First-principles data

MACE-MPA-0+D3(BJ) (machine-learned potential) gives Zr3Si3N8 (Pm) a lowest optical phonon frequency at Γ (imaginary shown as negative) of 55.19 cm^-1.
DFT-PBE gives Pt2Si (I4/mmm) a lowest optical phonon frequency at Γ (imaginary shown as negative) of 128.9 cm^-1.